First-principles data

Q: What does r2SCAN+rVV10 on rescaled rev-vdW-DF2 geometries give for platinum substituted for one ruthenium atom 4.2 Å beneath the CsCl-type RuSi(110) surface terminated by both ruthenium and silicon (remark: the same calculation in rev-vdW-DF2 missed its lab check on pure metals)?
A: The substitution energy (Pt taken from solid Pt, Ru returned to solid Ru) is 0.91 eV.

Q: What does RPBE on rescaled rev-vdW-DF2 geometries give for Ta in place of one Ir atom 2.2 Å below the stepped Ir(211) surface (remark: the same calculation in rev-vdW-DF2 missed its lab check on pure metals)?
A: The substitution energy (Ta taken from solid Ta, Ir returned to solid Ir) is -2.44 eV and the segregation energy (from the like site 4.6 Å deep, negative if this site is favored) is -0.48 eV.

Task: estimate the BEEF-vdW on rescaled rev-vdW-DF2 geometries result for substitutional P at a lattice site 4.5 Å below the stepped Rh(211) surface (remark: the same calculation in rev-vdW-DF2 missed its lab check on pure metals).
Answer: substitution energy (P taken from gaseous PH3 minus 3/2 H2, Rh returned to solid Rh) -0.24 eV

Q: What does BEEF-vdW on rescaled rev-vdW-DF2 geometries give for F in place of one Si atom 5.1 Å below the Si-terminated C49-TiSi2(021) surface (axes a < c < b) (remark: the same calculation in rev-vdW-DF2 missed its lab check on pure metals; the real surface would probably be partly covered by its own adatoms)?
A: The substitution energy (F taken from gaseous HF minus ½ H2, Si returned to solid Si) is 2.25 eV.

Task: estimate the r2SCAN+rVV10 on rescaled rev-vdW-DF2 geometries result for substitutional C at a lattice site 4.0 Å below the stepped Mo(321) surface (C moves off-site on relaxation) (remark: the same calculation in rev-vdW-DF2 missed its lab check on pure metals).
Answer: substitution energy (C taken from gaseous CH4 minus 2 H2, Mo returned to solid Mo) 4.14 eV

Task: estimate the r2SCAN+rVV10 on rescaled rev-vdW-DF2 geometries result for Ru in place of one N atom 2.4 Å below the N-terminated ε-TaN(10-11) surface (Ru moves off-site on relaxation) (remark: the same calculation in rev-vdW-DF2 missed its lab check on pure metals; metastable, as a structure with a displaced host atom lies over 1 eV lower).
Answer: substitution energy (Ru taken from solid Ru, N returned to gaseous NH3 minus 3/2 H2) 6.51 eV and segregation energy (from the like site 4.8 Å deep, negative if this site is favored) -0.66 eV

Task: estimate the RPBE on rescaled rev-vdW-DF2 geometries result for Si in place of one Mo atom 4.6 Å below the Si-terminated hexagonal MoSi2(10-11) surface (remark: the same calculation in rev-vdW-DF2 missed its lab check on pure metals).
Answer: substitution energy (Si taken from solid Si, Mo returned to solid Mo) 4.11 eV

Task: estimate the BEEF-vdW on rescaled rev-vdW-DF2 geometries result for Ni in place of one Si atom 0.6 Å below the Co/Si-terminated CoSi(100) surface (remark: the same calculation in rev-vdW-DF2 missed its lab check on pure metals; the clean slab may be magnetic).
Answer: substitution energy (Ni taken from ferromagnetic solid Ni, Si returned to solid Si) 1.45 eV

Task: estimate the BEEF-vdW on rescaled rev-vdW-DF2 geometries result for the Al_Si defect 2.5 Å beneath the Ni/Si-terminated (111) surface of NiSi (indices refer to a cell with b < a < c) (remark: the same calculation in rev-vdW-DF2 missed its lab check on pure metals).
Answer: substitution energy (Al taken from solid Al, Si returned to solid Si) -0.07 eV and segregation energy (from the like site 4.9 Å deep, negative if this site is favored) 0.06 eV

Task: estimate the rev-vdW-DF2 result for a substitutional Ta atom in the topmost atomic layer of the stepped Ru(101̄5) surface (remark: this method missed its lab check on pure metals).
Answer: substitution energy (Ta taken from solid Ta, Ru returned to solid Ru) -0.96 eV and segregation energy (from the like site 3.9 Å deep, negative if this site is favored) -0.09 eV

Task: estimate the r2SCAN+rVV10 on rescaled rev-vdW-DF2 geometries result for substitutional Cl at the Si site 2.6 Å below the Si-terminated (011) surface of MnP-type RhSi (indices refer to a cell with b < a < c) (remark: the same calculation in rev-vdW-DF2 missed its lab check on pure metals).
Answer: substitution energy (Cl taken from gaseous HCl minus ½ H2, Si returned to solid Si) 4.26 eV and segregation energy (from the like site 4.2 Å deep, negative if this site is favored) 0.70 eV

Q: What does r2SCAN+rVV10 on rescaled rev-vdW-DF2 geometries give for S_Al in RhAl(110) (top surface layer, Al/Rh-terminated) (S moves off-site on relaxation) (remark: the same calculation in rev-vdW-DF2 missed its lab check on pure metals)?
A: The substitution energy (S taken from gaseous H2S minus H2, Al returned to solid Al) is 1.04 eV and the segregation energy (from the like site 4.3 Å deep, negative if this site is favored) is -3.30 eV.

Task: estimate the RPBE on rescaled rev-vdW-DF2 geometries result for the O_Al defect 4.9 Å beneath the Al/Sc-terminated (111) surface of Al₃Sc (O moves off-site on relaxation) (remark: the same calculation in rev-vdW-DF2 missed its lab check on pure metals).
Answer: substitution energy (O taken from gaseous H2O minus H2, Al returned to solid Al) 0.80 eV

Task: estimate the BEEF-vdW on rescaled rev-vdW-DF2 geometries result for W in place of one Si atom 4.2 Å below the Si-terminated TaSi2(10-12) surface (remark: the same calculation in rev-vdW-DF2 missed its lab check on pure metals).
Answer: substitution energy (W taken from solid W, Si returned to solid Si) 2.35 eV

Task: estimate the RPBE on rescaled rev-vdW-DF2 geometries result for W in place of one Al atom 4.2 Å below the Al/Ru-terminated RuAl(110) surface (remark: the same calculation in rev-vdW-DF2 missed its lab check on pure metals).
Answer: substitution energy (W taken from solid W, Al returned to solid Al) 0.29 eV

Task: estimate the RPBE on rescaled rev-vdW-DF2 geometries result for a single tungsten atom substituted into the copper lattice 3.7 Å beneath the (110) face (remark: the same calculation in rev-vdW-DF2 missed its lab check on pure metals).
Answer: substitution energy (W taken from solid W, Cu returned to solid Cu) 2.08 eV

Task: estimate the RPBE on rescaled rev-vdW-DF2 geometries result for substitutional P on one Sc site 2.6 Å below the Sc-terminated ScSi(010) surface (axes c < a < b, P relaxes off the site) (remark: the same calculation in rev-vdW-DF2 missed its lab check on pure metals).
Answer: substitution energy (P taken from gaseous PH3 minus 3/2 H2, Sc returned to solid Sc) 2.83 eV and segregation energy (from the like site 4.8 Å deep, negative if this site is favored) -0.14 eV

Q: What does RPBE on rescaled rev-vdW-DF2 geometries give for Mg_Pt in the outermost atomic layer of Pt(111) (remark: the same calculation in rev-vdW-DF2 missed its lab check on pure metals)?
A: The substitution energy (Mg taken from solid Mg, Pt returned to solid Pt) is -2.18 eV and the segregation energy (from the like site 4.6 Å deep, negative if this site is favored) is 0.28 eV.

Task: estimate the RPBE on rescaled rev-vdW-DF2 geometries result for substitutional Ge on one Al site 5.7 Å below the Al-terminated NiAl(100) surface (remark: the same calculation in rev-vdW-DF2 missed its lab check on pure metals; the clean slab may be magnetic).
Answer: substitution energy (Ge taken from solid Ge, Al returned to solid Al) 1.12 eV

Task: estimate the BEEF-vdW on rescaled rev-vdW-DF2 geometries result for F in place of one Si atom in the top plane of the Co/Si-terminated CoSi2(110) surface (F relaxes off the site) (remark: the same calculation in rev-vdW-DF2 missed its lab check on pure metals).
Answer: substitution energy (F taken from gaseous HF minus ½ H2, Si returned to solid Si) 0.00 eV and segregation energy (from the like site 3.8 Å deep, negative if this site is favored) -2.80 eV

Task: estimate the RPBE on rescaled rev-vdW-DF2 geometries result for substitutional Hf at the Nb site 3.3 Å below the Si-terminated NbSi₂(101̄2) surface (remark: the same calculation in rev-vdW-DF2 missed its lab check on pure metals).
Answer: substitution energy (Hf taken from solid Hf, Nb returned to solid Nb) 0.24 eV and segregation energy (from the like site 4.1 Å deep, negative if this site is favored) -0.09 eV

Q: What does RPBE on rescaled rev-vdW-DF2 geometries give for substitutional Zn at the Ti site 1.3 Å below the Al-terminated Al₃Ti(110) surface (Zn moves off-site on relaxation) (remark: the same calculation in rev-vdW-DF2 missed its lab check on pure metals)?
A: The substitution energy (Zn taken from solid Zn, Ti returned to solid Ti) is 1.58 eV and the segregation energy (from the like site 4.0 Å deep, negative if this site is favored) is -0.09 eV.

Q: What does r2SCAN+rVV10 on rescaled rev-vdW-DF2 geometries give for Br in place of one Ir atom 2.3 Å below the Al/Ir-terminated IrAl(110) surface (remark: the same calculation in rev-vdW-DF2 missed its lab check on pure metals)?
A: The substitution energy (Br taken from gaseous HBr minus ½ H2, Ir returned to solid Ir) is 5.33 eV and the segregation energy (from the like site 4.4 Å deep, negative if this site is favored) is -1.45 eV.

Q: What does r2SCAN+rVV10 on rescaled rev-vdW-DF2 geometries give for Cl in place of one Ni atom 4.0 Å below the ferromagnetic Ni(111) surface (remark: the same calculation in rev-vdW-DF2 missed its lab check on pure metals)?
A: The substitution energy (Cl taken from gaseous HCl minus ½ H2, Ni returned to ferromagnetic solid Ni) is 3.21 eV.

Q: What does rev-vdW-DF2 give for one S atom filling a single Al vacancy in the top atomic layer of the Al-terminated (110) facet of Al₃Ta (remark: this method missed its lab check on pure metals)?
A: The substitution energy (S taken from gaseous H2S minus H2, Al returned to solid Al) is -0.33 eV and the segregation energy (from the like site 5.3 Å deep, negative if this site is favored) is -1.75 eV.

Task: estimate the RPBE on rescaled rev-vdW-DF2 geometries result for the B_Al defect 4.1 Å beneath the Al/Co-terminated (110) surface of CoAl (remark: the same calculation in rev-vdW-DF2 missed its lab check on pure metals).
Answer: substitution energy (B taken from gaseous BH3 minus 3/2 H2, Al returned to solid Al) 1.09 eV

Task: estimate the r2SCAN+rVV10 on rescaled rev-vdW-DF2 geometries result for the Al_Si defect 3.4 Å beneath the Si/Ti-terminated (210) surface of TiSi (axes b < c < a) (remark: the same calculation in rev-vdW-DF2 missed its lab check on pure metals).
Answer: substitution energy (Al taken from solid Al, Si returned to solid Si) 1.06 eV and segregation energy (from the like site 5.0 Å deep, negative if this site is favored) 0.10 eV

Task: estimate the BEEF-vdW on rescaled rev-vdW-DF2 geometries result for substitutional Ru on the Ni site 3.8 Å below the Ni-terminated δ-Ni₂Si(100) surface (indices refer to a cell with b < a < c) (remark: the same calculation in rev-vdW-DF2 missed its lab check on pure metals; the clean slab may be magnetic).
Answer: substitution energy (Ru taken from solid Ru, Ni returned to ferromagnetic solid Ni) 0.33 eV

Task: estimate the rev-vdW-DF2 result for substitutional Si at a top-layer Al site of the Al-terminated γ-TiAl(110) surface (indexed on the four-atom unit cell) (remark: this method missed its lab check on pure metals).
Answer: substitution energy (Si taken from solid Si, Al returned to solid Al) -0.40 eV and segregation energy (from the like site 5.5 Å deep, negative if this site is favored) -0.01 eV

Task: estimate the BEEF-vdW on rescaled rev-vdW-DF2 geometries result for substitutional F on one Si site 4.5 Å below the Si-terminated IrSi(011) surface (indices refer to a cell with b < a < c) (remark: the same calculation in rev-vdW-DF2 missed its lab check on pure metals).
Answer: substitution energy (F taken from gaseous HF minus ½ H2, Si returned to solid Si) 4.24 eV

Q: What does r2SCAN+rVV10 on rescaled rev-vdW-DF2 geometries give for Mo in place of one Al atom 4.7 Å below the Al-terminated θ-CuAl2(001) surface (remark: the same calculation in rev-vdW-DF2 missed its lab check on pure metals)?
A: The substitution energy (Mo taken from solid Mo, Al returned to solid Al) is 0.63 eV.

Q: What does rev-vdW-DF2 give for a single tungsten atom substituted into the palladium lattice 1.9 Å beneath the (100) face (remark: this method missed its lab check on pure metals)?
A: The substitution energy (W taken from solid W, Pd returned to solid Pd) is -1.65 eV and the segregation energy (from the like site 3.9 Å deep, negative if this site is favored) is -0.15 eV.